DFT results

InGaZnO4 quenched into the amorphous state at 3 K ps⁻¹, O atom (bonded to 3 In and 1 Ga; 3.94 Å from the defect) at interstitial H (charge +1; as a hydroxyl; nearest metals Ga at 2.3 Å, In at 2.5 Å, In at 2.8 Å, In at 3.1 Å and Zn at 3.2 Å) / LAK on r²SCAN geometries (remark: such values missed their lab check; a learned potential made the glass) / NQCC C_Q for ¹⁷O 2.65 MHz
amorphous In-Ga-Zn oxide (In:Ga:Zn = 5:1:6), O atom (bonded to 2 In and 2 Zn; 2.89 Å from the defect) at interstitial H (charge -1; as a hydroxyl; nearest metals Zn at 2.4 Å, Zn at 2.5 Å, In at 2.7 Å, Zn at 2.9 Å and Zn at 3.3 Å) / HSE06 on r²SCAN geometries (remark: such values missed their lab check; a learned potential made the glass; it may ionize in a larger cell; metals trap two of the electrons, and in HSE06 such forms are almost never as stable as charge +1; the sign means little, as η is near 1) / NQCC C_Q for ¹⁷O 1.91 MHz
a-In–Ga–Zn–O with cation ratio In:Ga:Zn = 4:1:1, O atom (bonded to 4 In; 2.71 Å from the defect) at an O vacancy (charge +2; the missing O was bonded to 3 In and 1 Ga; nearest metals In at 2.2 Å, In at 2.3 Å, In at 2.4 Å, Ga at 2.4 Å and In at 3.1 Å) / LAK on r²SCAN geometries (remark: such values missed their lab check; a learned potential made the glass) / NQCC C_Q for ¹⁷O 3.29 MHz
a-In–Ga–Zn–O with cation ratio In:Ga:Zn = 2:1:1, O atom (bonded to 3 In; 3.03 Å from the defect) at an O vacancy holding one H (charge +1; as H on metal; the missing O was bonded to 3 In and 1 Ga; nearest metals In at 2.0 Å, Ga at 2.0 Å, In at 2.7 Å, In at 3.3 Å and Ga at 3.6 Å) / r2SCAN (remark: such values missed their lab check; a learned potential made the glass) / NQCC C_Q for ¹⁷O 5.27 MHz / quadrupolar asymmetry parameter ηQ 0.72
amorphous In-Ga oxide (In:Ga = 3:1), O atom (bonded to 3 In at 2.05 to 2.14 Å), defect-free, quenched sample 2 / r²SCAN with semicore states (remark: such values missed their lab check; a learned potential made the glass) / NQCC C_Q for ¹⁷O 4.89 MHz
a-In–Ga–Zn–O with cation ratio In:Ga:Zn = 2:2:1, O atom (bonded to 2 In and 1 Ga at 1.81 to 2.14 Å), quenched, defect-free, sample ID 8 / LAK on r²SCAN geometries (remark: such values missed their lab check; a learned potential made the glass; the sign means little, as η is near 1) / NQCC C_Q for ¹⁷O 3.83 MHz
amorphous indium-gallium oxide (2:1 In:Ga), O atom (bonded to 3 In and 1 Ga at 1.93 to 2.29 Å) (the lower in coupling of 2 such), quenched, defect-free, sample ID 2 / r2SCAN (remark: such values missed their lab check; a learned potential made the glass) / NQCC C_Q for ¹⁷O 1.36 MHz / quadrupolar asymmetry parameter ηQ 0.78
a-In–Ga–Zn–O with cation ratio In:Ga:Zn = 3:1:2, O atom (bonded to 3 In and 1 Zn; 3.83 Å from the defect) at an O vacancy (charge +2; the missing O was bonded to 2 In and 1 Ga; nearest metals In at 2.3 Å, In at 2.4 Å, Ga at 2.6 Å, Zn at 3.4 Å and Ga at 3.5 Å) / r2SCAN (remark: such values missed their lab check; a learned potential made the glass) / NQCC C_Q for ¹⁷O 1.24 MHz / quadrupolar asymmetry parameter ηQ 0.56
a-In–Ga–Zn–O with cation ratio In:Ga:Zn = 1:3:2, O atom (bonded to 1 In, 1 Ga and 1 Zn at 1.85 to 2.10 Å), quenched, defect-free, sample ID 1 / r²SCAN with semicore states (remark: such values missed their lab check; a learned potential made the glass) / NQCC C_Q for ¹⁷O 5.12 MHz